Calculations on the antipolar Pbca phase of Hf₀.₅Zr₀.₅O₂ with Ba substituted on 3.12% of the cation sites and 1.56% of the O sites vacant for charge compensation (lattice-matched to the polar phase's (001) plane under -1% biaxial strain, own minimum-energy orientation, cation disorder from a single Zr₁₆Hf₁₅BaO₆₃ SQS) with r2SCAN+rVV10 yield an average QTAIM atomic charge of Ba of 1.53 e, an average QTAIM atomic charge of Hf of 2.72 e, an average QTAIM atomic charge of Zr of 2.68 e and an average QTAIM atomic charge of O of -1.35 e.